Computed values

C7H12N2O3 (P-1) by r²SCAN+rVV10 shifted to the HSE06 gap → refractive index for 589 nm light polarised at an angle of 14° to the b-axis 1.55, 589 nm refractive index for polarization 19° off the c-axis 1.66, refractive index n at 13° from [100] (λ = 589 nm) 1.67
TlPtH2Cl8 (C2/m) by r²SCAN+rVV10 shifted to the HSE06 gap → refractive index for 589 nm light polarised at an angle of 15° to the b-axis 2.12, refractive index n at 15° from [100] (λ = 589 nm) 2.16, index of refraction at 589 nm almost perpendicular to the ab-plane 2.62
copper(I) iodide (CuI) (P3m1) by r²SCAN+rVV10 shifted to the HSE06 gap → ordinary index no at 589 nm (E ⊥ c) 2.41, c-axis refractive index at 589 nm 2.49; vs observed: CuI (F-43m): refractive index = 2.346 (at 589 nm, 298 K); CuI (marshite, F-43m): refractive index = 2.35 (at 589 nm)
LaYCo2O6 (Pmc21) by r²SCAN+U shifted to the HSE06 gap → index of refraction for a-polarized light (589 nm) 2.54, b-axis refractive index at 589 nm 2.55, c-axis refractive index at 589 nm 2.56
ZnCrP2O7 (P-1) by r²SCAN+U shifted to the HSE06 gap → 589 nm refractive index for polarization 10° off the c-axis 1.69, refractive index for 589 nm light polarised at an angle of 42° to the b-axis 1.72, refractive index n at 41° from [100] (λ = 589 nm) 1.73
C28H32NiP2S2 (P-1) by r²SCAN+rVV10 shifted to the HSE06 gap → refractive index for 589 nm light polarised at an angle of 45° to the b-axis 1.77, refractive index n at 57° from [100] (λ = 589 nm) 1.93, refractive index n at 34° from [100] (λ = 589 nm) 2.01
PbHfGe2O7 (C2) by r²SCAN shifted to the HSE06 gap → 589 nm refractive index for polarization 9° off the c-axis 1.95, b-axis refractive index at 589 nm 2.00, refractive index at 589 nm nearly normal to the bc plane 2.02
Sc2PdPtSb2 (Pm) by r²SCAN shifted to the HSE06 gap → refractive index at 589 nm nearly normal to the bc plane 4.63, 589 nm refractive index for polarization 8° off the c-axis 4.63, b-axis refractive index at 589 nm 4.64
KTc2O2F9 (P2/c) by r²SCAN+rVV10 shifted to the HSE06 gap → refractive index n at 9° from [100] (λ = 589 nm) 1.73, b-axis refractive index at 589 nm 1.76, index of refraction at 589 nm almost perpendicular to the ab-plane 1.87
Cs5CoO2Te (P4/mmm) by r²SCAN+rVV10 shifted to the HSE06 gap → ordinary index no at 589 nm (E ⊥ c) 2.44, c-axis refractive index at 589 nm 2.00
weberite-type La3TaO7 by r²SCAN shifted to the HSE06 gap → index of refraction for a-polarized light (589 nm) 2.11, b-axis refractive index at 589 nm 2.09, c-axis refractive index at 589 nm 2.08
Na5CuO4 (P4/nmm) by r²SCAN shifted to the HSE06 gap → ordinary index no at 589 nm (E ⊥ c) 2.12, c-axis refractive index at 589 nm 1.68
CsMgAsCl6 (P312) by r²SCAN+rVV10 shifted to the HSE06 gap → ordinary index no at 589 nm (E ⊥ c) 1.90, c-axis refractive index at 589 nm 1.88
K3Tb2TmSe6 (C2/m) by r²SCAN+rVV10 shifted to the HSE06 gap → n(589 nm, E ⊥ ab) 2.30, index of refraction for a-polarized light (589 nm) 2.48, b-axis refractive index at 589 nm 2.48
Cs2PuTa3O12 (R-3m) by r²SCAN shifted to the HSE06 gap → ordinary index no at 589 nm (E ⊥ c) 2.31, c-axis refractive index at 589 nm 2.34
Y2Ag3BiS6 (C2/m) by r²SCAN shifted to the HSE06 gap → refractive index n at 29° from [100] (λ = 589 nm) 3.13, 589 nm refractive index for polarization 39° off the c-axis 3.34, b-axis refractive index at 589 nm 3.37
Pr2TeS2 (P-3m1) by r²SCAN+rVV10 shifted to the HSE06 gap → ordinary index no at 589 nm (E ⊥ c) 2.86, c-axis refractive index at 589 nm 2.79
BiCuGe2S6 (C2/c) by r²SCAN shifted to the HSE06 gap + spin-orbit coupling → refractive index n at 47° from [100] (λ = 589 nm) 3.32, b-axis refractive index at 589 nm 3.43, 589 nm refractive index for polarization 28° off the c-axis 3.60
PrTbH2Br4 (P-6m2) by r²SCAN+rVV10 shifted to the HSE06 gap → ordinary index no at 589 nm (E ⊥ c) 2.18, c-axis refractive index at 589 nm 2.08
PrSBr (P21/c) by r²SCAN+rVV10 shifted to the HSE06 gap → refractive index at 589 nm nearly normal to the bc plane 2.23, 589 nm refractive index for polarization 3° off the c-axis 2.36, b-axis refractive index at 589 nm 2.39
K3La2PuS6 (C2/m) by r²SCAN+rVV10 shifted to the HSE06 gap → index of refraction at 589 nm almost perpendicular to the ab-plane 2.02, refractive index n at 3° from [100] (λ = 589 nm) 2.17, b-axis refractive index at 589 nm 2.18
C24H26N4S2 (P-1) by r²SCAN+rVV10 shifted to the HSE06 gap → 589 nm refractive index for polarization 48° off the c-axis 1.61, 589 nm refractive index for polarization 44° off the c-axis 1.99, refractive index n at 43° from [100] (λ = 589 nm) 2.65
C4H12CoO9 (Cc) by r²SCAN+U+rVV10 shifted to the HSE06 gap → refractive index n at 39° from [100] (λ = 589 nm) 1.58, b-axis refractive index at 589 nm 1.68, 589 nm refractive index for polarization 33° off the c-axis 1.71
C8H6Cd2I4N4 (P21/c) by r²SCAN+rVV10 shifted to the HSE06 gap → refractive index n at 37° from [100] (λ = 589 nm) 2.10, b-axis refractive index at 589 nm 2.20, 589 nm refractive index for polarization 11° off the c-axis 2.26
PuHfBr6 (C2/m) by r²SCAN+rVV10 shifted to the HSE06 gap → refractive index n at 54° from [100] (λ = 589 nm) 1.66, 589 nm refractive index for polarization 35° off the c-axis 2.08, b-axis refractive index at 589 nm 2.08
CsZnF4 (C2/c) by r²SCAN shifted to the HSE06 gap → b-axis refractive index at 589 nm 2.20, c-axis refractive index at 589 nm 2.22, refractive index n at 589 nm for polarisation normal to (100) 4.99
CuZnF4 (I-4) by r²SCAN shifted to the HSE06 gap → ordinary index no at 589 nm (E ⊥ c) 1.47, c-axis refractive index at 589 nm 1.40
FrIn5S8 (C2/m) by r²SCAN shifted to the HSE06 gap → refractive index n at 29° from [100] (λ = 589 nm) 2.72, b-axis refractive index at 589 nm 2.73, 589 nm refractive index for polarization 17° off the c-axis 2.76
LaNb3O9 (P21/m) by r²SCAN shifted to the HSE06 gap → 589 nm refractive index for polarization 3° off the c-axis 2.26, refractive index at 589 nm nearly normal to the bc plane 2.33, b-axis refractive index at 589 nm 2.42
MnO(SO4) (Pnma) by r²SCAN+U shifted to the HSE06 gap → index of refraction for a-polarized light (589 nm) 2.77, b-axis refractive index at 589 nm 2.74, c-axis refractive index at 589 nm 2.17
BaCeTcN4 (P21/m) by r²SCAN shifted to the HSE06 gap → 589 nm refractive index for polarization 37° off the c-axis 2.48, b-axis refractive index at 589 nm 2.67, refractive index n at 21° from [100] (λ = 589 nm) 3.06
Li2AgNpO6 (C2/m) by r²SCAN shifted to the HSE06 gap (remark: Its Ag is formally divalent, but has no moment here. Opposed spins weren't tried, and may lie lower and have a far wider gap, so this state and its values may be false) → refractive index n at 34° from [100] (λ = 589 nm) 2.31, b-axis refractive index at 589 nm 2.90, 589 nm refractive index for polarization 10° off the c-axis 2.98